formula & symmetry & system & theory & remark & result \\
\hline
Ba6MoWO12 & R-3 & +2% biaxial strain in the (10-10) plane & TASK & doubtful & harmonic mean of the directional hole effective masses 4.803 m0 \\
MoCo5 & Cmmm, #65 & - & DFT (PBEsol) & - & total magnetic moment per atom 0.66 μB/atom \\